Calculated properties

[DFT-HSE06] near-interface oxygen vacancy at SiO2/4H-SiC(11-20), 1.2 Å into the amorphous SiO2 from interface 1, total charge 0, reaction: Si-Si + H2 → Si-H + H-Si (remark: one path at one site in one model; not checked against measurements): energy change from the isolated neutral site and gaseous H2 to the initial state = 0.06 eV, relative energy of the transition state (zero: separated neutral site and H2 gas molecule) = 1.66 eV, FS energy referenced to the separated reactants, neutral site and gas-phase H2 = -0.55 eV
[rev-vdW-DF2 with spin-orbit coupling] monolayer ZrSe2 on a polar monolayer of α-In2Se3-type Al2Se3, 1×1 on 1×1 cells, the polar layer strained to fit, the polar layer's dipole towards ZrSe2, which lies on its fourfold side (remark: not checked against measurements; rough, as the gap is nearly or fully closed): VBM at Γ relative to the vacuum level above = -5.330 eV, wavefunction weight on layer 1 from the bottom at the valence band edge E_v = 100 %, wavefunction weight on layer 2 from the bottom at the valence band edge E_v = 0.00 %, CB edge position (M point) vs. top vacuum level = -5.359 eV, CBM weight on layer 1 from the bottom = 1 %, CBM weight on layer 2 from the bottom = 99 %